Crystal, Space group, Method, ΔHf [eV atom⁻¹]
ordered CdGeTe₁.₅Se₀.₅, R3m, r2SCAN+rVV10, -0.29